DFT results

crystal, case, theory, remark, energy relative to AbbA BcA stacking [meV per unit cell], interlayer spacing between the facing atomic planes [Å]
bilayer of ZrSSe (Se-Zr-S from the bottom) on GaSe in AbbA AbC stacking, "sites labeled bottom to top, uppercase for anions and lowercase for cations, strained to the same lattice parameter", optB86b-vdW, not checked against measurements; sensitive to the choice of valence shells, 76.87, 3.714